* cubic KNa2Sb (space group Fm-3m): HSE06 hybrid DFT formation energy per atom -0.51 eV/atom
* rhombohedral Na4SrP2 (space group R-3m): r²SCAN+rVV10 formation energy per atom -0.65 eV/atom